Simulation summary

Li2B2STe2Se (C2) | PET-MAD-S 1.6 (machine-learned potential) (remark: without LO-TO splitting) | highest zone-center phonon: 619 cm⁻¹
tetragonal Ca$_2$Ga$_3$Sr (P4/mmm) | r2SCAN+SOC | theoretical band gap: 0.00 eV
trigonal F$_6$LiNaZr (P312) | vdW-DF3-opt2 (remark: doubtful) | electron effective mass: 5.92 electron masses
tetragonal Bi$_2$K$_2$MgSr (P$\bar{4}$m2) | PBE0 (remark: without LO-TO splitting) | highest zone-center phonon: 183 cm⁻¹
monoclinic Ag$_2$As$_2$BaCa (C2/m) | optB86b-vdW | theoretical band gap: 0.00 eV
monoclinic C$_6$N$_4$ (P2$_1$/c), 1.5 GPa | rVV10 | lowest optical phonon at the zone centre (negative if imaginary): 50.78 cm⁻¹
monoclinic Al$_2$As$_4$In$_4$NSb (Pm), +1% strain applied along the [100] axis | HSE06 hybrid DFT | energy relative to the unstrained cell: 0.690 meV/atom | uniaxial stress, positive in tension: 0.849 GPa
orthorhombic Ag$_2$Bi$_2$F$_4$SSe (Amm2) | PBE0+SOC | volume: 21.2 Å³ per atom